First-principles data

rhombohedral KAsF6 (No. 148) by DD-r²SCANH with spin-orbit coupling -> bandgap difference (lowest direct − fundamental, DD-r2SCANH) 0.00 eV
tetragonal HgCuPS4 (No. 82) by DD-r²SCANH with spin-orbit coupling -> bandgap difference (lowest direct − fundamental, DD-r2SCANH) 0.18 eV
beta-B2O3 (No. 36) by DD-r²SCANH -> bandgap difference (lowest direct − fundamental, DD-r2SCANH) 0.22 eV
tetragonal ordered BiOI0.5Br0.5 (No. 99) by DD-r²SCANH with spin-orbit coupling -> bandgap difference (lowest direct − fundamental, DD-r2SCANH) 0.26 eV
tetragonal HgRb2F4 (No. 139) by DD-r²SCANH with spin-orbit coupling -> bandgap difference (lowest direct − fundamental, DD-r2SCANH) 1.71 eV
TlPO4 (Cmcm) by DD-r²SCANH with spin-orbit coupling -> bandgap difference (lowest direct − fundamental, DD-r2SCANH) 0.46 eV